DFT results

- amorphous H12Si108 (a-Si:H, 10 at.% H), one Xe atom, at one cell's bottleneck, in a ring of 15 Si atoms, centred 1.26 Å from the nearest atom of the undisturbed glass, closest contact Xe to H 2.64 Å, at the transition state: r2SCAN+rVV10 (remark: a learned potential made the glass) Xe Bader charge 0.00 e, maximum atomic displacement of the glass 2.07 angstrom, glass strain energy 3.34 eV